[r²SCAN+rVV10] Sc₄Co₃Cu (P4/mmm): elongation of the equilibrium shape = 1, flatness of the equilibrium shape = 1.14, mean surface energy of the equilibrium shape = 1.965 J/m², formation energy of a 5 nm particle = -0.050 eV per atom, sphericity of the equilibrium shape = 0.95
[DFT (r2SCAN)] Li₂Ta₄O₁₁ (R3̄c): calculated least direct gap = 4.13 eV
[DFT (r2SCAN)] Hf₂TiN₃ (P6₃mc): net magnetic moment = 0.00 μB/atom
[hybrid DFT (HSE06)] ordered Mg₀.₇₅Hg₀.₂₅O (Pm3̄m): complexity factor of the electrons in HSE06 = 1, electron mass in HSE06, in the lightest direction = 0.22 mₑ, electron mass in HSE06, in the heaviest direction = 0.22 mₑ, assured complexity factor of the electrons in HSE06 = 1, assured density-of-states mass of the electrons in HSE06 = 0.22 mₑ, least vertical distance from the electrons' band to the next, near its edge, in HSE06, up to 5 eV = 4.21 eV
[r²SCAN+rVV10] Ta₆ReAu (Pm3̄): shear modulus = 116 GPa, Young's modulus = 300 GPa
[DD-r²SCANH with spin-orbit coupling] CuHg₂AlS₄ (I4̄): calculated band gap = 1.24 eV
[DFT (r2SCAN)] Wadsley–Roth Nb₉VO₂₅: volume = 13.6 Å³/atom
[DFT (r2SCAN)] pseudocubic Si3P4 (P-43m): density = 2.63 g/cm³, energy above competing phases = 31 meV/atom, cohesive energy = 4.08 eV/atom